{"compound": "pristine Rh(111)", "system": "ordered monolayer of the phosphonic acid C18H39O3P (R-PO(OH)2 → RPO3* + H2, R = octadecyl)", "method": "r2SCAN+rVV10 on rev-vdW-DF2 geometries", "remark": "this kind of calculation missed its lab check", "optimal packing density among 3.22, 4.02 and 4.6 (lowest energy per molecule) [molecules/nm²]": 4.02}
{"compound": "bare (100) surface of MgO", "system": "ordered monolayer of the sulfonic acid C4H10O3S (R-SO3H → RSO3* + H*, R = butyl, H* on a surface anion)", "method": "optB88-vdW on rev-vdW-DF2 geometries", "remark": "this kind of calculation missed its lab check", "optimal packing density among 3.25, 3.79 and 4.55 (lowest energy per molecule) [molecules/nm²]": 3.25}
{"compound": "bare m-ZrO₂(001) surface", "system": "ordered monolayer of the amine C6H7N (R-NH2 → RNH2*, R = phenyl)", "method": "optB88-vdW on rev-vdW-DF2 geometries", "remark": "this kind of calculation missed its lab check; at one density or more, includes a rearrangement of the surface", "grafting density σ with the lower energy per molecule (tested at 2.48 and 3.73) [molecules/nm²]": 2.48}
{"compound": "bare rutile SnO2(110)", "system": "ordered monolayer of the carboxylic acid C12H24O2 (R-COOH → RCOO* + H*, R = undecyl, H* on a surface anion)", "method": "r2SCAN+rVV10 on rev-vdW-DF2 geometries", "remark": "this kind of calculation missed its lab check; sensitive to the slab's thickness; at one density or more, not every molecule is bonded to the surface; at one density or more, protons moved, so the layer isn't quite the equation's product", "optimal packing density among 2.33, 3.11 and 4.66 (lowest energy per molecule) [molecules/nm²]": 2.33}
{"compound": "bare (101̄0) surface of GaN", "system": "ordered monolayer of the phosphonic acid C7H9O3P (R-PO(OH)2 → RPO3H* + H*, R = benzyl, H* on a surface anion)", "method": "r2SCAN+rVV10 on rev-vdW-DF2 geometries", "remark": "this kind of calculation missed its lab check; at one density or more, protons moved, so the layer isn't quite the equation's product", "optimal packing density among 2.43, 3.04 and 4.06 (lowest energy per molecule) [molecules/nm²]": 2.43}
{"compound": "uncovered (0001) surface of the hexagonal phase of La₂O₃", "system": "ordered monolayer of the sulfonic acid C4H10O3S (R-SO3H → RSO3* + H*, R = butyl, H* on a surface anion)", "method": "optB88-vdW on rev-vdW-DF2 geometries", "remark": "this kind of calculation missed its lab check; at one density or more, includes a rearrangement of the surface", "optimal packing density among 2.99, 3.74 and 4.99 (lowest energy per molecule) [molecules/nm²]": 2.99}
{"compound": "bare (101̄0) surface of AlN", "system": "ordered monolayer of the thiol C11H24S (R-SH → RS* + H*, R = undecyl, H* on a surface anion)", "method": "r2SCAN+rVV10 on rev-vdW-DF2 geometries", "remark": "this kind of calculation missed its lab check", "optimal packing density among 2.59, 3.24 and 4.32 (lowest energy per molecule) [molecules/nm²]": 2.59}
{"compound": "bare RuAl(110)", "system": "ordered monolayer of the phosphonic acid C8H19O3P (R-PO(OH)2 → RPO3* + H2, R = octyl)", "method": "BEEF-vdW on rev-vdW-DF2 geometries", "remark": "this kind of calculation missed its lab check; r2SCAN+rVV10's magnetism here may be an artefact; at one density or more, the molecules pull a cation off the surface, and may etch it", "grafting density σ with the lower energy per molecule (tested at 3.19 and 3.99) [molecules/nm²]": 3.19}
{"compound": "pristine Ag(111)", "system": "ordered monolayer of the alkyne C20H38 (R-C≡CH → RCC* + ½ H2, R = octadecyl)", "method": "optB88-vdW on rev-vdW-DF2 geometries", "remark": "this kind of calculation missed its lab check", "optimal packing density among 3.97, 4.63 and 5.56 (lowest energy per molecule) [molecules/nm²]": 5.56}
{"compound": "bare (110) surface of NiAl", "system": "ordered monolayer of the sulfonic acid C18H38O3S (R-SO3H → RSO3* + ½ H2, R = octadecyl)", "method": "r2SCAN+rVV10 on rev-vdW-DF2 geometries", "remark": "this kind of calculation missed its lab check", "grafting density σ with the lower energy per molecule (tested at 3.46 and 4.33) [molecules/nm²]": 3.46}
{"compound": "bare CoSi2(111), ending in a Si-Co-Si trilayer", "system": "ordered monolayer of the amine C12H27N (R-NH2 → RNH2*, R = dodecyl)", "method": "optB88-vdW on rev-vdW-DF2 geometries", "remark": "this kind of calculation missed its lab check; at one density or more, not every molecule is bonded to the surface", "optimal packing density among 3.28, 4.1 and 5.47 (lowest energy per molecule) [molecules/nm²]": 3.28}
{"compound": "bare wurtzite ZnO(10-10)", "system": "ordered monolayer of the phosphonic acid C6H2F5O3P (R-PO(OH)2 → RPO3H* + H*, R = pentafluorophenyl, H* on a surface anion)", "method": "BEEF-vdW on rev-vdW-DF2 geometries", "remark": "this kind of calculation missed its lab check; at one density or more, protons moved, so the layer isn't quite the equation's product", "optimal packing density among 2.39, 2.98 and 3.98 (lowest energy per molecule) [molecules/nm²]": 2.39}